First-principles data

Formula; Functional; Film–substrate separation [Å]
V(110) on IrSi(011) (MnP structure); r2SCAN+rVV10; 1.76
W(110) coating on ZnO(11−20); r2SCAN+rVV10; 1.74
Ni(111) coating on MoSi2(001); r2SCAN+rVV10; 1.76
Sn(100) on HfO2(001) (baddeleyite structure); r2SCAN+rVV10; 2.15
K(110) on Sr-ended SrHfO3(101) (orthorhombic perovskite structure); r2SCAN+rVV10; 2.68
Nb(110) coating on HfSi2(111); r2SCAN+rVV10; 1.86
Cd(0001) coating on LiTaO3(10−10); r2SCAN+rVV10; 2.56
TiN(001) coating on LaAlO3(10−10); r2SCAN+rVV10; 2.01
Ru(0001) on NaF(110) (rock salt structure); r2SCAN+rVV10; 2.46
Re(0001) coating on Sr-ended SrHfO3(010); r2SCAN+rVV10; 2.52
Ca(111) coating on LaScO3(001); r2SCAN+rVV10; 1.53
La(111) coating on Mo2N(001); r2SCAN+rVV10; 2.25
Ti(0001) coating on MgO(110); r2SCAN+rVV10; 2.21
In(101) coating on CaMoO4(001); r2SCAN+rVV10; 2.75
La(111) on V-ended V2AlC(0001) (211 MAX structure); r2SCAN+rVV10; 2.64
Ga(010) coating on GaN(11−20); r2SCAN+rVV10; 1.75
TiN(001) coating on corundum-structured Al2O3(01−12); r2SCAN+rVV10; 2.16
Pt3Sn(111) coating on La2O3(0001); r2SCAN+rVV10; 2.17
Cd(0001) coating on baddeleyite-structured ZrO2(111); r2SCAN+rVV10; 2.32
Sn(100) on Al2O3(01−12) (corundum structure); r2SCAN+rVV10; 2.57
Ir(111) coating on ThO2(110); r2SCAN+rVV10; 2.46
Pb(001) coating on corundum-structured Al2O3(11−20); r2SCAN+rVV10; 2.50
Hf(0001) on KCl(001) (rock salt structure); r2SCAN+rVV10; 2.97
Cu(111) coating on baddeleyite-structured HfO2(001); r2SCAN+rVV10; 1.75
Bi(0001) coating on GaN(10−10); r2SCAN+rVV10; 2.56
Ni(111) coating on β-silicon nitride-structured Si3N4(0001); r2SCAN+rVV10; 1.62
W(110) coating on AlN(10−10); r2SCAN+rVV10; 2.08
W(110) coating on InTaO4(010); r2SCAN+rVV10; 1.89
Nb(110) on Pd2Si(10−11) (Fe2P structure); r2SCAN+rVV10; 1.85
Ir(111) on TeO2(101) (paratellurite structure); r2SCAN+rVV10; 2.03
Ir(001) coating on polar orthorhombic hafnia-structured HfO2(100); r2SCAN+rVV10; 1.53
W(110) coating on WO3(−101); r2SCAN+rVV10; 1.39